Computed values

| formula | symmetry | case | functional | remark | result |
|---|---|---|---|---|---|
| inward diffusion of boron at the Si-terminated (011) face of RhSi with the MnP structure | - | b < a < c, B coverage 1.3 nm⁻², from the lowest-energy adsorption site to the lowest-energy site at depth ≤ 2.15 Å | RPBE on rescaled rev-vdW-DF2 geometries | not checked against measurements | overall classical barrier height (ZPE excluded) 0.58 eV |
| ordered AlSb0.75As0.25 | P-43m, no. 215 | Ru in an interstitial position, chemically ordered alloy | r2SCAN+rVV10 | - | r_min(Ru–Al), charge state q = 0 2.67 angstrom; r_min(Ru–Al), charge state q = -1 2.50 angstrom |